Computed values

1. Al2SbAs (P-4m2), nitrogen substitutional on arsenic (NAs), ordered alloy: r2SCAN+rVV10 net atomic charge of N from Bader analysis, defect charge state 0 -2.47 e